First-principles data

WMoSTe3 (No. 8), 2D sheet, 2 layers / LDA (remark: doubtful) / ionisation energy 5.33 eV
LiBiCl4 (No. 12), 2D sheet, 2 layers / PBE+D3 / ionisation energy 7.21 eV
(110)-oriented rock-salt cesium fluoride surface (No. 225), 12.8 Å film / PBE+D3 / ionisation energy 4.51 eV
(001)-oriented ScGaO3 surface (No. 12), 5.9 Å film / LDA / ionisation energy 7.00 eV
(110)-oriented zinc-blende SiGe surface, 7.8 Å film, hydrogen-capped / PBEsol / ionisation energy 4.56 eV
BiSbTe3 (No. 160), 2D sheet, 1 layer / PBE+D3 / ionisation energy 4.99 eV
(010)-oriented GaAlNP surface (No. 8), 8.7 Å film / HSE06@PBE / ionisation energy 5.26 eV
alpha-molybdenum(VI) oxide (No. 62), 2D sheet, 1 layer / PBE0@PBE / ionisation energy 9.97 eV; vs experiment: MoO3 (Pnma): ionisation energy 9.5 eV
(010)-oriented HgP4 surface (No. 14), 15.6 Å film / PBEsol / ionisation energy 4.93 eV
lithium aluminum disulfide (LiAlS2) (No. 160), (11-20) face, 3.8 Å film / HSE06@PBE / ionisation energy 7.17 eV
arsenic selenide (As2Se3) (No. 14), 2D sheet, 2 layers / PBE+D3(BJ) / ionisation energy 5.07 eV
AlN (Fm-3m), (001) surface, 10.1 Å film / PBE / ionisation energy 4.76 eV; vs experiment: AlN (P63mc): ionisation energy 9.5 eV (air-exposed epitaxial film, unchanged after sputter and anneal, synchrotron ARUPS)
BiGaS3, 2D sheet / LDA / ionisation energy 6.14 eV
(100)-oriented PVO4 surface (No. 82), 7.9 Å film / PBE / ionisation energy 6.73 eV
manganese tungstate (MnWO4) (No. 13), (001) face, 10.0 Å film / PBE+U / ionisation energy 6.10 eV
magnesium tin nitride (MgSnN2) (No. 160), (11-20) face, 8.4 Å film / r2SCAN / ionisation energy 5.12 eV
ZrO2, (100) film, about 7 Å thick, with Se for the outermost O / PBEsol / ionisation energy 5.45 eV
calcium metavanadate (CaV2O6) (No. 12), (110) face, 3.5 Å film / PBE / ionisation energy 7.03 eV
(11-20)-oriented GaAlP2 surface (No. 160), 9.6 Å film / PBE / ionisation energy 5.64 eV
(110)-oriented B1 magnesium oxide surface, 9.0 Å film / PBEsol / ionisation energy 4.77 eV; vs experiment: MgO (Fm-3m): ionisation energy 6.7 eV (MIES)
4H-SnSe2 (P63mc), sheet, 3 layers / HSE06@PBE (remark: doubtful) / ionisation energy 6.29 eV
β-Ge3N4 (P63/m), (0001) surface, 4.7 Å film / LDA / ionisation energy 6.37 eV
Ga2SeS, 2D sheet / PBEsol (remark: doubtful) / ionisation energy 6.21 eV
AlB2P3 (P3m1), (11-20) surface, 8.5 Å film / r2SCAN / ionisation energy 5.38 eV